* wurtzite boron phosphide, neutral boron monovacancy (VB), 36-atom cell, P-rich growth conditions: PBE formation energy 2.87 eV
* trigonal Hg2Zn4Se5Te (space group P3m1), substitutional thallium on the mercury site (TlHg) (next to 4 Se), dopant: Tl, 25%: PBEsol (remark: doubtful: the moment doesn't fit the electron count, so bands are partly filled on this k-mesh) M_tot per cell 0.616 Bohr magnetons, largest local spin magnetic moment μ_spin 0.145 Bohr magnetons
* orthorhombic TiNbS4(100) (space group Cmmm), 12.5 Å thick: PBEsol mean distance to the closest neighbouring atom 2.356 Å, slab thickness between the outermost nuclei 11.68 Å, minimum interatomic distance 2.281 Å
* Ta2SSe3 (space group P3m1), As substituting for Se (site 3 of 3), 1 in 12: PBE+D3(BJ) substitution energy 1.58 eV
* tetragonal ordered Sc0.5In0.5N (space group P4/mmm): PBEsol unit-cell edge length a 3.217 Å, cell length c 4.602 Å
* trigonal ordered Hf0.25Zr0.75Se2 (space group P-3m1), two-dimensional crystal, layer count 1: rev-vdW-DF2 conduction-band effective mass 0.32 m_e
* orthorhombic Si3GeSn2 (space group Imm2): revPBE (remark: doubtful: it includes the strain energy of another functional's geometry) ΔEf 0.14 eV/atom
* trigonal ordered Si0.5Ge0.375Sn0.125 (space group P3m1), neutral germanium monovacancy (VGe) (next to 4 Si), periodic cell with 32 atoms: GFN1-xTB (tight binding) mean density of states in a window of roughly ±0.4 eV centred on EF 0.268 states/eV per atom
* orthorhombic Fe2PtNi(110) (space group Pmmm), 8.5 Å thick: LDA mean density of states in a window of roughly ±0.2 eV centred on EF 0.905 states/eV per atom, spin polarisation in the vicinity of the Fermi level -57.46 %, largest local spin magnetic moment μ_spin 2.843 Bohr magnetons
* TiMo2VTe8 (space group Pm): LDA ΔEf -0.33 eV/atom
* trigonal PdNi2 (space group P-3m1), neutral palladium monovacancy (VPd), 27-atom cell, Pd-rich growth conditions: PBE formation energy 1.18 eV
* rhombohedral InAlPAs(11-20) (space group R3m), 4.1 Å thick: PBEsol IP 5.56 eV
* tetragonal TiCoNiSi2(100) (space group I-4m2), 3.6 Å thick: PBE (remark: doubtful: it includes the strain energy of another functional's geometry) specific surface energy 2.06 J m-2
* tetragonal Fe2CoPd(110) (space group P4/mmm), 5.7 Å thick: PBEsol (remark: doubtful) spin polarisation in the vicinity of the Fermi level -59.39 %
* Sb6STe8 (space group C2/m), sheet, 1 layer: LDA IP 5.00 eV
* TaMo3Se8 (space group P-6m2), neutral Se vacancy (site 3 of 4), 36-atom cell: PBE+D3(BJ) mean density of states in a window of roughly ±0.4 eV centred on EF 0.258 states/eV per atom
* trigonal WSSe (space group P-3m1), two-dimensional crystal, layer count 1: r²SCAN+D3(BJ) (remark: doubtful) hole effective mass (harmonic mean over directions) 0.438 m_e
* orthorhombic ordered K0.6Na0.4Cl(010) (space group Immm), 12.1 Å thick: LDA (remark: doubtful: it includes the strain energy of another functional's geometry) specific surface energy 0.20 J m-2
* gamma-indium monoselenide (space group R3m): LDA volume 28.2 Å³ per atom
* Zn5S3Se2 (space group Cm), Ga substituting for Zn (site 3 of 5), 6.67% Ga: PBE unit-cell edge length a 13.12 Å, unit cell dimension b 3.959 Å, cell length c 9.677 Å, mean distance between the dopant and its 4 nearest neighbours 2.497 Å, volumetric strain based on volume per atom 1.716 %
* tetragonal TiHfCN (space group P4mm), substitutional boron on the nitrogen site (BN) (next to 1 Hf and 5 Ti), 1/8 substitution: r2SCAN substitution energy 2.62 eV
* BAs (space group P63/mmc), sheet, 2 layers: LDA electron affinity 4.82 eV
* rhombohedral barium hexafluorogermanate (BaGeF6) (space group R-3m), (11-20)-oriented surface, 11.2 Å thick: PBE mean distance to the closest neighbouring atom 1.958 Å, slab thickness between the outermost nuclei 10.09 Å, minimum interatomic distance 1.811 Å
* triclinic Hf2ZrSn3N8 (space group P1), neutral nitrogen monovacancy (VN) (site 5 of 8), periodic cell with 28 atoms: PBEsol (remark: doubtful) M_tot per cell 0.186 Bohr magnetons, largest local spin magnetic moment μ_spin 0.018 Bohr magnetons
* monoclinic cadmium hafnate (CdHfO3) (space group C2/m): PBE unit-cell edge length a 12.21 Å, unit cell dimension b 3.282 Å, cell length c 7.382 Å, calculated density 7.957 g/cc, mean distance to the closest neighbouring atom 2.078 Å, angle between the a and c axes of the conventional cell 107.1 °
* rhombohedral chromium silicon telluride (CrSiTe3) (space group R-3), neutral chromium self-interstitial (Cr_i), 30-site supercell, all Δμ = 0 relative to the elemental phases: rev-vdW-DF2 formation energy 1.44 eV
* Bi2Sb2SeTe5 (space group P2/m), sheet, 2 layers: PBE+D3(BJ) (remark: doubtful) cleavage energy Ecl 0.37 J m-2
* trigonal ordered InSe0.75S0.25 (space group P3m1), neutral sulfur monovacancy (VS), 32-site supercell, all Δμ = 0 relative to the elemental phases: LDA (remark: doubtful: it includes the strain energy of another functional's geometry) formation energy 2.77 eV
* monoclinic Cd4Zn3HgSe8 (space group Cm): r2SCAN (remark: doubtful: it includes the strain energy of another functional's geometry) ΔEf -0.71 eV/atom
* cubic palladium diselenide(001), 12.5 Å thick: r2SCAN (remark: doubtful: it includes the strain energy of another functional's geometry) specific surface energy 0.30 J m-2
* cubic KRbMn2F6 (space group Fm-3m): PBEsol+U (remark: not the ground state; doubtful: it includes the strain energy of another functional's geometry) alloy formation enthalpy from the Pm-3m parent compounds RbMnF3 and KMnF3 0.681 meV/atom
* CaCuP (space group P63/mmc), Au substituting for Cu, 1 in 8: PBEsol substitution energy 0.00 eV